First-principles data

r2SCAN+rVV10 predicts that the reaction Ti-O + NH3 → Ti-NH2 + H-O of one molecule with one Ti-O bond in amorphous TiO2 (at one 1.79 Å bond picked for a low product, with the attacked Ti bonded to 5 O, and the leaving O to 2 Ti at an angle of 138° to the bond, at the transition state) (remark: a learned potential made the glass; other bonds change too; the attacked bond doesn't fully break) has an atoms-in-molecules (AIM) charge on the Ti undergoing attack of 2.26 e, a q_Bader(leaving O) of -1.18 e, a q_Bader(N of the molecule) of -1.33 e and a net Bader charge on the transferring H of 0.57 e.